Q: What does DFT (PBEsol) give for Sc3TiW6Si8 (space group No. 4)?
A: The B0 is 198 GPa.

Task: estimate the DFT (r2SCAN) result for SmMnGaAlGe (space group No. 129).
Answer: B0 84 GPa

Task: estimate the DFT (r2SCAN) result for FeCoSi (space group No. 189).
Answer: B0 205 GPa

Task: estimate the DFT (r2SCAN) result for FeGeSi (space group No. 129).
Answer: B0 139 GPa

Q: What does r2SCAN+U give for MgNiO2 (space group Fd-3m)?
A: The B0 is 189 GPa.

Task: estimate the r2SCAN+U result for Na2FeSc3O7 (space group No. 194).
Answer: B0 131 GPa

Q: What does DFT (r2SCAN) give for hexagonal perovskite Ba5Ta4O15?
A: The B0 is 127 GPa.

Q: What does DFT (r2SCAN) give for Ni16OS15 (space group No. 187)?
A: The B0 is 116 GPa.

Q: What does DFT (r2SCAN) give for LuZrO3F (space group No. 7)?
A: The B0 is 179 GPa.

Q: What does r2SCAN+U give for CuMnBO3 (space group No. 1)?
A: The B0 is 39 GPa.

Q: What does DFT (r2SCAN) give for MnRu4AlB2 (space group No. 166)?
A: The B0 is 233 GPa.

Q: What does DFT (r2SCAN) give for Sc3AlC2OF2 (space group No. 186)?
A: The B0 is 113 GPa.

Task: estimate the DFT (r2SCAN) result for Mg3Hf5B8 (space group No. 164).
Answer: B0 138 GPa

Task: estimate the r2SCAN+rVV10 result for Ba3Sb2 (space group I-42d).
Answer: B0 26 GPa

Task: estimate the DFT (r2SCAN) result for Li4HgNiO3 (space group No. 123).
Answer: B0 91 GPa

Q: What does DFT (r2SCAN) give for PuCmFe4 (space group R-3m)?
A: The B0 is 99 GPa.